Computed values

Formula  Space group  Case  Theory  Remark  Result
NbSi3C4  No. 156  neutral silicon-on-niobium antisite defect, 32 atoms per supercell  GFN1-xTB (tight binding)  -  DOS near EF (about ±0.4 eV) 0.317 states/eV per atom
LaYO3 (010) surface  No. 11  7.5 Å thick  DFT (PBEsol)  -  theoretical VBM–CBM gap 2.96 eV
TaW (010) surface  No. 65  6.9 Å thick  DFT-LDA  -  DOS near EF (about ±0.2 eV) 0.929 states/eV per atom
ordered Hf0.5Ti0.5C  No. 166  neutral titanium vacancy, 28 atoms per supercell  DFT (PBEsol)  -  DOS near EF (about ±0.4 eV) 0.279 states/eV per atom
CrPAs  C2/m  (100) surface, 14.6 Å film  DFT (PBEsol)  doubtful  DOS near EF (about ±0.2 eV) 0.489 states/eV per atom
Li3PSeS3  No. 8  -  r2SCAN meta-GGA  -  one-third of the trace of the high-frequency dielectric tensor 4.115; long-wavelength index of refraction (isotropic average) 2.029
ordered Ba0.5Sr0.5O (110) surface  No. 123  13.6 Å thick  SevenNet-l3i5 (machine-learned potential)  -  surface energy 0.32 J m-2
Zn2SiO4-II  -  neutral zinc vacancy, 28 atoms per supercell  WC  -  maximum local spin moment 0.262 μB
HgBa2CuO4  No. 123  cesium substitutional on barium, 1 out of 8  DFT (PBEsol)  -  DOS near EF (about ±0.4 eV) 0.158 states/eV per atom
In2AlGaP4  Cm  -  DFT (PBE)  -  density 3.981 g/cm^3; mean distance to the closest neighbouring atom 2.432 angstrom; a 13.41 angstrom; b-axis lattice constant 4.044 angstrom; lattice constant c 7.029 angstrom; β (conventional cell) 99.90 degrees
CuGaAl (110) surface  No. 216  8.1 Å thick  DFT-LDA  doubtful: it includes the strain energy of another functional's geometry  surface energy 1.42 J m-2
ordered W0.25Mo0.75S1.5Se0.5  No. 156  nitrogen substitutional on selenium (site 2 of 2), with 16.7% nitrogen  PBE+D3(BJ)  -  a 3.169 angstrom; lattice constant c 24.42 angstrom; average distance from the impurity site to the 3 nearest atoms 1.993 angstrom; relative change in mean atomic volume -1.166 %